Nitrogen substituting for oxygen (site 4 of 4) in ordered Mg0.25Zn0.75O (P3m1, #156) (1 in 16) was studied in DFT-PBEsol, where its substitution energy equals 4.73 eV.